First-principles data

We ran DFT-r2SCAN on InAlO3 (R3m) (-3.6% biaxial strain in the (11-20) plane, other dimensions held) and found that its mean distance to the nearest neighbour is 1.877 Å, its shortest distance from O to its first shell of neighbours is 1.816 Å and its longest distance from O to its first shell of neighbours is 1.844 Å.
We ran DFT-PBEsol on Al1 Cu2 Pt2 (I4/mmm, tetragonal) (on the lattice of Co2Cu2Al) and found that its mean distance to the nearest neighbour is 2.382 Å and its mean distance from the Pt site to its 8 nearest neighbours is 2.481 Å.
When Br4 In1 K3 (I4/mmm, tetragonal) (+3.6% biaxial strain in the (001) plane, other dimensions held) is calculated with DFT-r2SCAN, the mean distance to the nearest neighbour is 3.310 Å, the shortest distance from In to its first shell of neighbours is 3.320 Å and the longest distance from In to its first shell of neighbours is 3.423 Å.
When Ga1 Ir1 Mg1 (I4mm, tetragonal) (+2% biaxial strain in the (001) plane, other dimensions held) is calculated with DFT-r2SCAN, the mean distance to the nearest neighbour is 2.664 Å and the shortest distance from Ga to its first shell of neighbours is 2.607 Å.
When As1 Li1 O4 Zn1 (I-4, tetragonal) (on the lattice of LiZnPO4) is calculated with DFT-HSE06, the mean distance to the nearest neighbour is 1.751 Å.
When Ga1 In1 P2 (P3m1, trigonal) (-2.25% uniaxial strain along [1-100], other dimensions held) is calculated with DFT-r2SCAN, the mean distance to the nearest neighbour is 2.394 Å, the shortest distance from Ga to its first shell of neighbours is 2.351 Å and the longest distance from Ga to its first shell of neighbours is 2.409 Å.
We ran DFT-r2SCAN on Br1 I1 P2 Pb4 (P2/m, monoclinic) (on the lattice of Ba4P2IBr) and found that its mean distance to the nearest neighbour is 3.265 Å and its mean distance from the Pb site to its 6 nearest neighbours is 3.431 Å.
When Mo2Zn (P-3m1) (on the lattice of Mo2Al) is calculated with DFT-r2SCAN, the mean distance to the nearest neighbour is 2.670 Å and the mean distance from the Zn site to its 14 nearest neighbours is 2.880 Å.